With DFT (r2SCAN), we obtain for La2AuZn (Pm) a ⟨d⟩ from the La site to its 7 NNs of 3.210 Å. With DFT (r2SCAN), we obtain for LaYO4 (Cm) a ⟨d⟩ from the La site to its 7 NNs of 2.475 Å.